Simulation summary

MnNiC2O6 [R-3], lattice fixed to that of CoNiC2O6 by PBE -> highest spin moment of any atom 4.434 Bohr magnetons
cubic GeTiO3 by PBEsol -> volume per atom 11 Å^3/atom